the gas-phase dissociative electron attachment e⁻ + SnCl3Br → SnCl2Br⁻ + Cl
functional: PBE0-D3(BJ)//ωB97X-D3(BJ)
remark: not checked against measurements
thermodynamic threshold (T = 0 K): -0.51 eV

the reaction Ru(acac)(CO)2* → Ru(CO)2* + acac* on Ru(0001), acac: acetylacetonate
functional: RPBE//rev-vdW-DF2
remark: this method puts whole depositions too far uphill
reaction energy E_rxn, non-interacting separate adsorbates: 0.26 eV

surface reaction TiBr4* + AlH3* → AlH3Br* + TiBr3* on the Al-terminated γ-TiAl(110) surface
functional: rev-vdW-DF2
remark: a lower path, on which other bonds change too, may exist
transition-state Ti–Br bond length for the bond being broken: 3.62 Å
length of the forming Br-Al bond in the transition state: 2.56 Å
transition-state imaginary-mode wavenumber with immobile slab atoms, sign dropped: 89 cm⁻¹
net Bader charge of the adsorbate at the transition state: -2.08 e
ΔE_ZPE‡ for the forward reaction: 0.02 eV

rock salt GaN with Zn on 16.7% of the cation sites and Ti on 16.7% of the cation sites, stress-free, one quasi-random Ga32Zn8Ti8N48 cell
functional: r²SCAN+rVV10
unit-cell volume per cation site: 19.04 Å³

amorphous Al2O3, one Kr atom, at one cell's lowest site, centred 2.25 Å from the nearest atom of the undisturbed glass, closest contact Kr to O 2.58 Å, at rest
functional: r²SCAN+rVV10
remark: a learned potential made the glass
largest harmonic wavenumber of the guest species with the host immobilized: 190 cm⁻¹
2nd highest guest harmonic frequency in the frozen-host approximation: 130 cm⁻¹
ω_harm of the guest (3rd highest mode, fixed host): 60 cm⁻¹

Ge dangling bond back-bonded to three Ge atoms near the GeO2/Ge(001) interface, 1.5 Å into the Ge from interface 2, total charge 0, reaction: Ge• + HF → Ge-F + H
functional: LC-ωPBE
remark: one path at one site in one model; the released atom ends up bonded, not free; the reactants have a lower arrangement; not checked against measurements
total-energy change from initial to final state: 0.37 eV

WCl5 adsorbate on the clean (111) surface of iridium, intact molecule, surface coverage 0.98 nm^-2
functional: r²SCAN+rVV10
remark: this method missed its lab check
E_slab+ads − E_slab − E_ads,free: -3.76 eV

gaseous MoFCl5
functional: PBE0-D3(BJ)
d(Mo-F), centre to ligand: 1.845 Å
smallest Mo-Cl interatomic distance, central atom to ligand: 2.260 Å
max. Mo-Cl bond length (central atom to ligand): 2.274 Å
q_IAO of the central Mo: 1.45 e
Bader charge of the central Mo atom: 2.50 e

amorphous SiO2 with 4.1 OH per nm², reaction OH* + pyrrole → NC4H4* + H2O, 1.45 nm² cell
functional: optB88-vdW//r²SCAN+rVV10
remark: not checked against measurements; one patch of a glass that a learned potential made; the slab has a lower form
ΔEr for forming the adsorbed products from the non-interacting reactants: 0.37 eV
net reaction energy with reactants and products at infinite separation: 0.52 eV
E_des of the gaseous product: 0.15 eV

amorphous In-Ga-Zn oxide (In:Ga:Zn = 5:1:3), O atom (bonded to 2 In and 2 Zn at 1.99 to 2.20 Å), defect-free, quenched sample 3
functional: DFT-r2SCAN
remark: such values missed their lab check; a learned potential made the glass
nuclear quadrupole coupling constant C_Q of ¹⁷O: -1.63 MHz
asymmetry parameter η of the electric field gradient tensor: 0.46

Sr on the Al site at the 180° domain boundary on the (10-10) plane in wurtzite AlN, IDB* zigzag wall, q = -1, 93 Å² of wall per defect
functional: LDA on r²SCAN+rVV10 geometries
remark: not checked against measurements; uncorrected for its images' field, which can attract the wall
absolute energy difference between the two domains: 0.000 eV

SrTiO3 perovskite, (110) film at -3% biaxial strain, space group Imm2, pseudocubic axes a ≤ b, single domain at 0 K and fixed strain
functional: DFT-PBEsol
remark: the same calculation in r2SCAN+rVV10 missed its lab check; functionals disagree on whether it's polar; the cell is polar, so this may be a frozen ferroelectric's response; omits the quantum motion that keeps real SrTiO3 non-polar
smallest principal static dielectric constant εs,min: 82.5
median eigenvalue of the static permittivity tensor εs: 248
highest principal value of the static permittivity tensor: 292

monoclinic (P21/c) HfO2 with B on 6.25% of the cation sites and compensating vacancies on 1.56% of the O sites, stress-free, one quasi-random Hf30B2O63 cell
functional: r²SCAN+rVV10
average Born effective charge of B: 2.51 e
average Born effective charge of Hf: 5.08 e
average Born effective charge of O: -2.50 e

intermediate in the aqueous cleavage of the Si-C bond of Si(OH)3-CH2SiH3 (a cluster model of SiC or SiCO) by OH⁻, 2 further explicit waters, etchant at 1 mol/L, associative path; at this point: adduct
functional: B3LYP-D4/C-PCM
length of the Si–C bond to the leaving group: 1.896 Å

Hf-substitutional Ti in freestanding ML 1T-HfS2
functional: r²SCAN+rVV10
remark: a lower bound, as the guest's own compounds aren't counted; not checked against measurements
Hf-rich formation energy for charge state q = 0, with titanium supplied from its hcp metal: 1.03 eV
S-rich formation energy for charge state q = 0, with titanium supplied from its hcp metal: -4.17 eV

single Na atom on freestanding monolayer 1H-MoTe2 with a V_Mo defect, saddle-point geometry for through-sheet diffusion
functional: r²SCAN+rVV10
normal distance to the central plane of the 2D layer: 1.91 Å
Bader effective charge of Na, positive for electron loss: 0.79 e
nearest-neighbour Na–Te distance: 2.66 Å
structural deformation energy of the sheet: 1.67 eV